Simulation summary

Calculations on Ag2SiSTe2 (Cmc21) with PET-OMAD-S (machine-learned potential) yield a compression modulus of 46 GPa.

Calculations on WRh4Pt4 (I4/mmm) with MACE-MPA-0 (machine-learned potential) yield a compression modulus of 264 GPa.

With rVV10, we obtain for ScSeCl (Pmmn) a compression modulus of 32 GPa.

With SevenNet-0 (machine-learned potential), we obtain for TlSO2F (P21/m) a compression modulus of 18 GPa.

With PET-OMAD-S (machine-learned potential), we obtain for TiCu8 (I4/mmm) a compression modulus of 152 GPa.

Calculations on FrNa2P (Pmmn) with PET-MAD-S 1.6 (machine-learned potential) yield a compression modulus of 20 GPa.

Calculations on Ge3S2Se (P21/m) with rVV10 yield a compression modulus of 31 GPa.

Calculations on Ga5Sb3Se3 (Pmm2) with PET-OMAD-S (machine-learned potential) yield a compression modulus of 32 GPa.